compound & symmetry & functional & computed band gap [eV] & experiment \\
\hline
BaInNb2N5 & P212121 & r²SCAN & 2.44 & - \\
Tl4SnS4 & C2/m & G0W0 with spin-orbit coupling & 1.28 & Tl4SnS4 (monoclinic): band gap 2.0 eV \\
monoclinic GaSiO$_2$(BO$_3$) & P2$_1$/c, No. 14 & r²SCAN & 5.05 & - \\
monoclinic Sr$_2$C$_3$ & C2/m, No. 12 & HSE06 & 1.63 & - \\
tetragonal BaNiN & P4$_2$/mmc, No. 131 & r²SCAN & 0.00 & - \\
trigonal Mg$_3$TiO$_4$ & P$\bar{3}$m1, No. 164 & r2SCAN+U & 1.11 & - \\
CsCe(BO3)(CO3) & P-1 & r2SCAN+rVV10 & 1.67 & - \\
rhombohedral Al$_2$RuVO$_6$ & R3, No. 146 & r2SCAN+U & 0.68 & - \\
orthorhombic GaRuO$_4$ & P2$_1$2$_1$2, No. 18 & HSE06 & 1.54 & - \\
LaNbS4 & P21/c & r2SCAN+rVV10 & 1.37 & - \\
orthorhombic Na$_4$CdO$_3$ & Imm2, No. 44 & DD-RSH-CAM with spin-orbit coupling & 4.40 & - \\
tetragonal Nb$_6$C & P4/mmm, No. 123 & r²SCAN & 0.00 & - \\
trigonal LiMnTe$_2$ & P$\bar{3}$1m, No. 162 & r²SCAN & 0.00 & - \\
cubic MgCo & Fd$\bar{3}$m, No. 227 & r²SCAN & 0.00 & - \\
tetragonal Cs$_4$PtAu$_2$ & I$\bar{4}$2d, No. 122 & r²SCAN & 1.53 & - \\
tetragonal MnNb$_6$O$_4$ & P4/mmm, No. 123 & r²SCAN & 0.00 & - \\
SnIr2O7 & Cmc21 & r2SCAN+rVV10 & 0.00 & - \\
AlSi5B23 & P1 & HSE06 & 1.79 & - \\
orthorhombic NaFeGeO$_4$ & Pnma, No. 62 & r²SCAN & 0.97 & - \\
orthorhombic lithium tetrahydroborate & - & HSE06 & 8.43 & - \\
orthorhombic Ti$_8$Si & Fmmm, No. 69 & r²SCAN & 0.00 & - \\
triclinic Pa$_2$Ti$_2$Sn$_4$O$_{13}$ & P1, No. 1 & r²SCAN & 1.81 & - \\
CsCeCl3 & Pnma & r2SCAN+U & 0.00 & - \\
Ni7Fe10O24 & C2/m & r2SCAN+U & 0.00 & - \\